Crystal  Symmetry  Case  Method  Result
monoclinic W<sub>3</sub>Ag  P2/m  +3% biaxial strain in the (010) plane  r2SCAN  DOS near E<sub>F</sub> (about ±0.2 eV) 0.655 states/eV per atom
AgNiZn  P-62m  -  PBEsol  atomic volume 13.9 A^3/atom
Fe2PtPd  Pmmm  on the lattice of Fe2PtNi  RPBE  calculated band gap 0.00 eV
monoclinic MnBiS<sub>2</sub>Cl  C2/m  +2% biaxial strain in the (001) plane  BLYP+U  harmonic mean of the directional hole effective masses 0.698 m_e; largest atomic spin magnetic moment 4.597 μ_B